| formula | symmetry | case | theory | remark | result |
|---|---|---|---|---|---|
| PtAu2 | C2/m | -2.4% uniaxial strain along [100] | GGA-PBEsol | doubtful | E(ε) − E(0) 1.645 meV/atom |
| Ti₂N | P3̄m1, no. 164 | +3.6% shear strain between [11-20] and [1-100] | MACE-MPA-0 (machine-learned potential) | - | E(ε) − E(0) 6.773 meV/atom; shearing stress 4.850 GPa |
| anti-ThCr2Si2-type BiLa₂O₂ | - | +1.6% biaxial strain in the (001) plane | SevenNet-l3i5 (machine-learned potential) | - | E(ε) − E(0) 3.864 meV/atom; average in-plane stress (tensile positive) 1.622 GPa |
| MgTi2O4 | Fd-3m | +3% biaxial strain in the (110) plane, other dimensions held | PET-OMat-S (machine-learned potential) | - | E(ε) − E(0) 20.34 meV/atom; average in-plane stress (tensile positive) 9.211 GPa |
| Ca3AlGa2Si2NbO14 | C2 | +0.5% uniaxial strain along [100] | PET-MAD-S 1.6 (machine-learned potential) | - | E(ε) − E(0) 0.103 meV/atom; axial stress under uniaxial loading (tensile positive) 0.557 GPa |
| SnHfO₄ | C2/c, no. 15 | +0.75% biaxial strain in the (100) plane | MACE-MPA-0 (machine-learned potential) | - | E(ε) − E(0) 1.439 meV/atom; average in-plane stress (tensile positive) 2.633 GPa |
| Mg₂CaP₂ | P3̄m1, no. 164 | -3.6% uniaxial strain along [0001], other dimensions held | GGA-PBEsol | - | E(ε) − E(0) 8.932 meV/atom; axial stress under uniaxial loading (tensile positive) -3.765 GPa |
| HfS3 | P21/m | +3% uniaxial strain along [100], other dimensions held | rVV10 | - | E(ε) − E(0) 5.756 meV/atom; axial stress under uniaxial loading (tensile positive) 2.751 GPa |
| BaTa2O6 | P-31m | -0.8% biaxial strain in the (0001) plane | BLYP | - | E(ε) − E(0) 1.722 meV/atom; average in-plane stress (tensile positive) -2.111 GPa |
| AlBN₂ | R3m, no. 160 | -0.75% uniaxial strain along [0001] | r²SCAN | - | E(ε) − E(0) 1.064 meV/atom; axial stress under uniaxial loading (tensile positive) -5.243 GPa |
| delafossite AlCuO₂ | R3̄m, no. 166 | +3% biaxial strain in the (10-10) plane, other dimensions held | r2SCAN-L | - | E(ε) − E(0) 25.86 meV/atom; average in-plane stress (tensile positive) 13.35 GPa |
| corundum-type V2O3 | R-3c | -3.6% biaxial strain in the (10-10) plane | PET-OMat-S (machine-learned potential) | - | E(ε) − E(0) 24.56 meV/atom; average in-plane stress (tensile positive) -10.51 GPa |
| rutile SnO₂ | - | +2% biaxial strain in the (100) plane | r²SCAN | - | E(ε) − E(0) 8.210 meV/atom; average in-plane stress (tensile positive) 5.550 GPa |
| PtRh₂Ru | I4̄m2, no. 119 | +0.5% uniaxial strain along [001] | PET-OMat-S (machine-learned potential) | - | E(ε) − E(0) 0.317 meV/atom; axial stress under uniaxial loading (tensile positive) 1.377 GPa |
| rhombohedral NbKO₃ | - | -1.5% uniaxial strain along [1-100] | TM | - | E(ε) − E(0) 1.679 meV/atom; axial stress under uniaxial loading (tensile positive) -2.500 GPa |
| Hg₆MgSe₅Te₂ | R3m, no. 160 | -0.8% biaxial strain in the (0001) plane | HSE | - | E(ε) − E(0) 1.017 meV/atom; average in-plane stress (tensile positive) -0.656 GPa |
| ordered Ge₀.₂₅Si₀.₇₅ | R3̄, no. 148 | +1% biaxial strain in the (0001) plane | Tersoff (force field) | - | E(ε) − E(0) 1.742 meV/atom; average in-plane stress (tensile positive) 1.475 GPa |
| BeZnSe₂ | I4̄2d, no. 122 | +1.5% shear strain between [110] and [001] | PBEsol+D3 | - | E(ε) − E(0) 0.699 meV/atom; shearing stress 0.792 GPa |
| Cs2H2FCl3 | Fmm2 | -2.4% uniaxial strain along [100] | AM05 | - | E(ε) − E(0) 0.867 meV/atom; axial stress under uniaxial loading (tensile positive) -0.345 GPa |
| ordered NaSn₀.₅Ge₀.₅Cl₃ | R3, no. 146 | -1.5% uniaxial strain along [1-100], other dimensions held | GGA-PBEsol | - | E(ε) − E(0) 0.330 meV/atom; axial stress under uniaxial loading (tensile positive) -0.258 GPa |
| 6H-SiC | P63mc | +0.5% biaxial strain in the (10-10) plane | r2SCAN+D4 | - | E(ε) − E(0) 0.923 meV/atom; average in-plane stress (tensile positive) 2.858 GPa |
| NiLaO₃ | Imma, no. 74 | +1.5% shear strain between [010] and [001] | PET-MAD-S 1.6 (machine-learned potential) | - | E(ε) − E(0) 0.737 meV/atom; shearing stress 1.371 GPa |
| SiTe₂ | Ibam, no. 72 | -0.75% biaxial strain in the (001) plane | rVV10 | - | E(ε) − E(0) 0.372 meV/atom; average in-plane stress (tensile positive) -0.249 GPa |
| GeC | R3̄m, no. 166 | -1.5% biaxial strain in the (10-10) plane | r²SCAN | - | E(ε) − E(0) 8.028 meV/atom; average in-plane stress (tensile positive) -6.983 GPa |
| CdI2-type SiS₂ | P3̄m1, no. 164 | -1.5% biaxial strain in the (0001) plane | DFT-LDA | - | E(ε) − E(0) 6.502 meV/atom; average in-plane stress (tensile positive) -4.089 GPa |
| ordered Mg₀.₈Zn₀.₂S₀.₄Se₀.₆ | Imm2, no. 44 | +1.5% biaxial strain in the (001) plane | r²SCAN | - | E(ε) − E(0) 1.795 meV/atom; average in-plane stress (tensile positive) 0.782 GPa |
| Nb₂BaO₆ | C2/m, no. 12 | -2.4% uniaxial strain along [001], other dimensions held | GGA-PBEsol | - | E(ε) − E(0) 4.149 meV/atom; axial stress under uniaxial loading (tensile positive) -3.744 GPa |
| zinc-blende MgSe | - | +1.2% shear strain between [001] and [110] | r²SCAN | - | E(ε) − E(0) 0.312 meV/atom; shearing stress 0.320 GPa |
| InGa₃AsBi₃ | Amm2, no. 38 | +1% biaxial strain in the (001) plane | r2SCAN+rVV10 | - | E(ε) − E(0) 1.141 meV/atom; average in-plane stress (tensile positive) 0.616 GPa |
| InS | R-3m | -2% biaxial strain in the (0001) plane | DFT-LDA | - | E(ε) − E(0) 6.131 meV/atom; average in-plane stress (tensile positive) -2.020 GPa |
| β-NaS | - | +3% biaxial strain in the (0001) plane | GGA-PBEsol | - | E(ε) − E(0) 7.397 meV/atom; average in-plane stress (tensile positive) 2.013 GPa |
| GaHg₂AgTe₄ | I4̄2m, no. 121 | +2.4% biaxial strain in the (001) plane, other dimensions held | GGA-PBEsol | - | E(ε) − E(0) 10.47 meV/atom; average in-plane stress (tensile positive) 2.063 GPa |